Simulation summary

Within r²SCAN, hexagonal Fe6 Mg1 Sn6 (P6/mmm) is found to have a ratio of absorption cross-section to particle volume for a small sphere suspended in water at wavelengths of 400 to 700 nm of 10 μm²/μm³ and a ratio of absorption cross-section to particle volume for a small sphere suspended in water at wavelengths of 700 to 1350 nm of 4.3 μm²/μm³.
Within r²SCAN, rhombohedral C2 K2 O6 Rb1 (R-3m) is found to have a ratio of absorption cross-section to particle volume for a small sphere suspended in water at wavelengths of 400 to 700 nm of 3.7 μm²/μm³ and a ratio of absorption cross-section to particle volume for a small sphere suspended in water at wavelengths of 700 to 1350 nm of 1.9 μm²/μm³.
Within r²SCAN, orthorhombic B2 Ir1 La1 Ru2 (Cmmm) is found to have a ratio of absorption cross-section to particle volume for a small sphere suspended in water at wavelengths of 400 to 700 nm of 12 μm²/μm³ and a ratio of absorption cross-section to particle volume for a small sphere suspended in water at wavelengths of 700 to 1350 nm of 6.0 μm²/μm³.
Within r²SCAN, monoclinic P1 Pt1 Se2 Y4 (P2/m) is found to have a ratio of absorption cross-section to particle volume for a small sphere suspended in water at wavelengths of 400 to 700 nm of 11 μm²/μm³ and a ratio of absorption cross-section to particle volume for a small sphere suspended in water at wavelengths of 700 to 1350 nm of 17 μm²/μm³.
Within r²SCAN, ZrRhIrIn (F-43m) is found to have a ratio of absorption cross-section to particle volume for a small sphere suspended in water at wavelengths of 400 to 700 nm of 11 μm²/μm³ and a ratio of absorption cross-section to particle volume for a small sphere suspended in water at wavelengths of 700 to 1350 nm of 5.9 μm²/μm³.
Within r²SCAN, tetragonal Ag1 In2 Mg5 Rh2 (P4/mbm) is found to have a ratio of absorption cross-section to particle volume for a small sphere suspended in water at wavelengths of 400 to 700 nm of 18 μm²/μm³ and a ratio of absorption cross-section to particle volume for a small sphere suspended in water at wavelengths of 700 to 1350 nm of 3.8 μm²/μm³.
Within r²SCAN, La5InGa4 (P4/mmm) is found to have a ratio of absorption cross-section to particle volume for a small sphere suspended in water at wavelengths of 400 to 700 nm of 16 μm²/μm³ and a ratio of absorption cross-section to particle volume for a small sphere suspended in water at wavelengths of 700 to 1350 nm of 3.5 μm²/μm³.
Within r²SCAN, rhombohedral Ba1 Pt9 Y2 (R-3m) is found to have a ratio of absorption cross-section to particle volume for a small sphere suspended in water at wavelengths of 400 to 700 nm of 14 μm²/μm³ and a ratio of absorption cross-section to particle volume for a small sphere suspended in water at wavelengths of 700 to 1350 nm of 4.4 μm²/μm³.